Calculations on BaCa3O4 (Cmmm) with HSE06 yield a computed direct gap Eg,dir of 4.393 eV. Calculations on α-germanium telluride (R3m, No. 160) (uniaxial [11̄00] strain of +1%) with PBEsol yield an E(ε) − E(0) of 0.607 meV/atom and a σ (uniaxial, tension positive) of 0.728 GPa. Calculations on SnGe₂Si₅ (P4̄2m, No. 111) (uniaxial [001] strain of +2%) with LAK yield a mean atomic volume of 23.4 Å3/atom. With SCAN, we obtain for Ba₄SeS₂Te (Pmmm, No. 47) (remark: doubtful: it includes the strain energy of another functional's geometry) an E_form of -2.27 eV atom⁻¹.